Simulation summary

| Formula | Symmetry | Functional | Lattice constant a [Å] | Cell parameter along the b axis [Å] | Lattice parameter c [Å] | Calculated density [g/cm3] | Mean NN distance [Å] | Minimum first-shell coordination distance d_min of Pb [Å] |
|---|---|---|---|---|---|---|---|---|
| Pb3F5I | Cmc21 | r2SCAN meta-GGA | 4.341 | 7.441 | 22.61 | 7.672 | 2.491 | 2.315 |